DFT results

crystal, space group, case, theory, result, experiment
orthorhombic Mo2 O8 Zr1, Pmn2_1, -, "HSE06 with spin-orbit coupling where it matters, over all directions", electron band mass 0.99 m_0, -
TlTaF8, C2/m, -, r2SCAN+rVV10, atomic volume 18 Å³/atom, -
hexagonal Ge2 N4 W1, P6_3/mmc, -, DFT-HSE06, computed minimum direct band gap 2.37 eV; computed band gap with SOC 1.45 eV, -
tetragonal Ge1 Mg2 Te4, I-4, -, r2SCAN+rVV10, bulk modulus B0 30 GPa, -
orthorhombic CoTe2, Pnnm, "(101) surface, slab: large", DFT-r2SCAN, E_ads(F) from r2SCAN 0.16 eV, -
Ta2Au6Al, Fmmm, -, DFT-r2SCAN, mass per unit volume 16.98 g/cc; signed distance to the hull of all other phases (positive above) 74 meV/atom; E_coh 4.56 eV atom⁻¹; DOS at EF 0.36 per eV per atom, -
monoclinic Fe1 Mn1 Si2(011) surface, P2_1, -, DFT-r2SCAN, surface energy σ 1.8 J/m2, -
Nb2Pt3S8, Pbam, (100) surface, r2SCAN+rVV10, surface energy σ 0.5 J/m2, -
tetragonal As1 Mn2 Te1, I-42d, -, DFT-r2SCAN, atomic volume 27 Å³/atom, -
thortveitite-type Y2Si2O7, -, -, "HSE06 with spin-orbit coupling where it matters, over all directions", electron band mass 0.55 m_0, -
CaCu5-type LaCo5, P6/mmm, -, DFT-r2SCAN, net spin moment 1.3 μB/atom, "saturation moment per atom = 1.18 μB (CaCu5 type, 4.2 K)"
hexagonal Na2 Nb1 Ta1 Te4, P-6m2, -, r2SCAN+rVV10, E_f -0.7 eV atom⁻¹, -
rhombohedral Al3 Nb1 Sc1 Zr1(02-21) surface, R3m, -, DFT-r2SCAN, surface energy σ 1.8 J/m2, -
cubic Al2 B6 Ni20 V1, Fm-3m, -, DFT-r2SCAN, modulus of elasticity in shear 100 GPa; elastic modulus (E) 263 GPa, -
rhombohedral Ca2 Hf1 O6 Zr1, R3, -, DFT-r2SCAN, mass per unit volume 5.46 g/cc; signed distance to the hull of all other phases (positive above) 24 meV/atom; E_coh 6.93 eV atom⁻¹, -
KTaSe2, P63/mmc, -, r2SCAN+rVV10, bulk modulus B0 71 GPa, -